Q: What does HSE06+D3(BJ) give for Bi2Sr3Se6 (space group R-3m) (uniaxial strain ∥ [1-100]: -1.5%, transverse dimensions constant)?
A: The calculated lowest direct band-gap energy E_dir is 1.282 eV.